Computed values

Ta3NbSe8 (P-6m2), neutral Se vacancy (site 4 of 4), 36-atom cell, from the pure elements
functional: PET-OMAD-S (machine-learned potential)
remark: doubtful: it includes the strain energy of another functional's geometry
formation energy: 3.0 eV

rhombohedral ordered Hf$_{0.75}$Zr$_{0.25}$C (R$\bar{3}$m, no. 166), neutral vacant Hf site (VHf) (site 1 of 2), 32-atom cell, from the pure elements
functional: PET-MAD-S 1.6 (machine-learned potential)
formation energy: 9.5 eV

monoclinic Ba$_{2}$LaTaO$_{6}$ (C2/m, no. 12), neutral interstitial Ta ($\mathrm{Ta_{i}}$), 30-atom cell, from the pure elements
functional: MACE-MPA-0 (machine-learned potential)
formation energy: 7.2 eV

TiTaWN3 (P3m1), neutral Ti vacancy, 24-atom cell, from the pure elements
functional: DFT (PBEsol)
formation energy: 3.3 eV

orthorhombic ordered Sn$_{0.375}$Si$_{0.625}$ (Cmm2, no. 35), neutral vacant Si site (VSi) (site 3 of 3), 32-atom cell, Si-rich
functional: DFT-LDA
remark: doubtful: it includes the strain energy of another functional's geometry
formation energy: 1.7 eV

monoclinic Sc$_{4}$In$_{3}$N$_{7}$ (C2/m, no. 12), neutral In-on-Sc antisite (InSc) (site 1 of 2), 28-atom cell, from the pure elements
functional: DFT (PBE)
formation energy: 4.4 eV

orthorhombic TaNbW$_{2}$S$_{8}$ (Imm2, no. 44), neutral vacant W site (VW), 24-atom cell, from the pure elements
functional: PBE+D3(BJ)
formation energy: 6.0 eV

monoclinic Sc$_{4}$InGaN$_{6}$ (C2/m, no. 12), neutral vacant Sc site (VSc) (site 2 of 2), 24-atom cell, from the pure elements
functional: SevenNet-0 (machine-learned potential)
formation energy: 8.0 eV

cubic BaPtP (P2$_{1}$3, no. 198), neutral Pt-on-P antisite (PtP), 24-atom cell, from the pure elements
functional: PET-OMat-S (machine-learned potential)
formation energy: 1.3 eV

La2NiZnO6 (R-3), neutral Zn vacancy, 40-atom cell, from the pure elements
functional: DFT (PBEsol)
remark: doubtful
formation energy: 4.7 eV

tetragonal RuNi$_{2}$AgAl$_{4}$ (P4/mmm, no. 123), neutral Ni-on-Ag antisite (NiAg), 32-atom cell, from the pure elements
functional: DFT-LDA
formation energy: -1.4 eV

rhombohedral WSn$_{3}$S$_{8}$ (R$\bar{3}$m, no. 166), neutral interstitial S ($\mathrm{S_{i}}$), 24-atom cell, from the pure elements
functional: PET-MAD-S 1.6 (machine-learned potential)
formation energy: 1.2 eV

ferroelectric orthorhombic HfO$_{2}$, neutral Li at an interstitial site ($\mathrm{Li_{i}}$), 24-atom cell, Hf-rich
functional: PET-MAD-S 1.6 (machine-learned potential)
formation energy: 0.6 eV

rhombohedral ordered Sn$_{0.25}$Si$_{0.75}$ (R3m, no. 160), neutral Cu at an interstitial site ($\mathrm{Cu_{i}}$), 28-atom cell, Si-rich
functional: DFT (PBEsol)
formation energy: 1.1 eV

Al2S3 (R-3c), neutral S vacancy, 40-atom cell, S-rich
functional: PET-MAD-S 1.6 (machine-learned potential)
formation energy: 4.1 eV

GeSi3O8 (C2), neutral O interstitial, 24-atom cell, from the pure elements
functional: r2SCAN meta-GGA
formation energy: 2.0 eV

monoclinic Al$_{4}$SbPAs$_{2}$ (Pm, no. 6), neutral vacant Al site (VAl) (next to 3 As and 1 Sb), 32-atom cell, from the pure elements
functional: DFT-LDA
remark: doubtful: it includes the strain energy of another functional's geometry
formation energy: 3.0 eV

cubic Ge$_{7}$C (P$\bar{4}$3m, no. 215), neutral interstitial C ($\mathrm{C_{i}}$), 32-atom cell, C-rich
functional: PET-OMAD-S (machine-learned potential)
formation energy: 2.1 eV

wurtzite MgTe, neutral vacant Te site (VTe), 36-atom cell, Te-rich
functional: r2SCAN meta-GGA
formation energy: 4.1 eV

trigonal HfTiSn$_{2}$S$_{8}$ (P3m1, no. 156), neutral vacant S site (VS) (site 2 of 8), 36-atom cell, from the pure elements
functional: PET-OMAD-S (machine-learned potential)
remark: doubtful: it includes the strain energy of another functional's geometry
formation energy: 1.5 eV

tetragonal AgCuIn$_{2}$S$_{4}$ (I$\bar{4}$, no. 82), neutral vacant In site (VIn) (site 1 of 2), 32-atom cell, from the pure elements
functional: PBE+D3(BJ)
remark: doubtful: it includes the strain energy of another functional's geometry
formation energy: 3.5 eV

Zr$_{2}$CS MAX phase, neutral Zr-on-C antisite (ZrC), 32-atom cell, from the pure elements
functional: r2SCAN meta-GGA
formation energy: 9.9 eV

trigonal InGa$_{2}$Al$_{3}$P$_{6}$ (P31m, no. 157), neutral vacant P site (VP) (next to 3 Al and 1 Ga), 36-atom cell, from the pure elements
functional: WC
remark: doubtful: it includes the strain energy of another functional's geometry
formation energy: 4.2 eV

hexagonal ordered W$_{0.5}$Mo$_{0.5}$S$_{2}$ (P$\bar{6}$m2, no. 187), neutral vacant W site (VW), under +2% of biaxial strain in the (0001) plane, 24-atom cell, from the pure elements
functional: SevenNet-0+D3(BJ) (machine-learned potential)
formation energy: 4.4 eV